Computed values

| Crystal | Space group | Method | Result |
|---|---|---|---|
| BaPtGa$_4$ | Pmma | DFT (r2SCAN) | electrons per atom (filled shells, Ba 5p) 5.9; band centre from the Fermi level (filled shells, Ba 5p) -13.92 eV; electrons per atom (filled shells, Pt 5d) 8.9; band centre from the Fermi level (filled shells, Pt 5d) -4.38 eV; electrons per atom (filled shells, Ga 4s) 1.2; band centre from the Fermi level (filled shells, Ga 4s) -6.16 eV |
| YMnFe$_4$ | F-43m | DFT (r2SCAN) | unscreened plasma energy of free electrons 3.52 eV; lowest plasmon 8.90 eV; plasmonic quality −ε1/ε2 at 633 nm 0.17; sunlight absorbed by an opaque piece 39 %; daylight through a 10 nm film 22 %; mean interband ε2 from 800 to 2500 nm 37 |
| LaAuGa$_3$ | I-4m2 | DFT (r2SCAN) | field gradient Vzz (La) 2.29 ×10²¹ V/m²; field gradient's asymmetry (La) 0.00; quadrupole coupling size (La) 11.4 MHz; highest NQR line (La) 2.44 MHz |
| In$_2$GaAs$_3$ | I-4m2 | r²SCAN+rVV10 | bulk over shear modulus 1.94; longitudinal sound speed 4.42 km/s; transverse sound speed 2.44 km/s; mean sound speed 2.72 km/s; Debye temperature 273 K; minimum lattice thermal conductivity 0.59 W/(m K) |
| Ru$_2$CuAl$_3$ | Cmmm | DFT (r2SCAN) | mean Bader basin volume (Ru) 23.4 Å³; mean Bader basin volume (Cu) 15.4 Å³; mean Bader basin volume (Al) 5.5 Å³ |
| Sr$_8$NiAu$_2$ | C2/m | DFT (r2SCAN) | site moments (Ni) 0.07 μB |
| PdAu5Zn2 | Pbam | DFT (r2SCAN) | permittivity at 633 nm (ε1) -11; permittivity at 633 nm (ε2) 14 |
| Cu$_2$NiF$_9$ | C2 | r²SCAN+U | volume 13.0 Å³ per atom |